Computed values

At the r2SCAN meta-GGA level, an excess hydrogen atom in a-Ta50C25N25 (mean of the supercells, without zero-point correction) (remark: not checked against measurements; the chain of hops may not join up in DFT; a cell of the glass isn't fully settled; the settled glass's own saddles weren't calculated, which makes the barrier unsure; for H in metallic glasses such barriers are mostly above the measured ones; a learned potential made the glass) shows an activation energy of permeability (per atom, from H2 gas) of 1.02 eV and an Ea,diff of 1.52 eV. At the PBEsol on rescaled r2SCAN geometries level, an excess nitrogen atom in a-Ta75Si25 (mean of the supercells, without zero-point correction) (remark: not checked against measurements; for H in metallic glasses such barriers are mostly above the measured ones; a learned potential made the glass) shows an activation energy of permeability (per atom, from N2 gas) of -0.62 eV. According to r2SCAN meta-GGA, an extra N atom in amorphous Ru37Ta37N26 (in one cell, at the highest saddle of the easiest endless path, with nearby atoms Ta 1.93, Ru 1.98, Ta 2.12 Å away, without zero-point energy) (remark: not checked against measurements; exchange with the host's own atoms wasn't searched, and may be easier; for H in metallic glasses such barriers are mostly above the measured ones; a learned potential made the glass) has an activation energy of permeability (per atom, from N2 gas) of 0.94 eV and an Ea,diff of 2.25 eV. According to RPBE on rescaled r2SCAN geometries, an excess fluorine atom in a-W64B20N16 (one model cell, bottleneck saddle of the easiest infinite path, saddle neighbours W 2.02/2.07/2.31/2.41 Å, ZPE not included) (remark: not checked against measurements; a cell of the glass isn't fully settled; the settled glass's own saddles weren't calculated, which makes the barrier unsure; an unconverged hop may be higher; for H in metallic glasses such barriers are mostly above the measured ones; a learned potential made the glass) has an activation energy of permeability (per atom, from F2 gas) of 1.06 eV.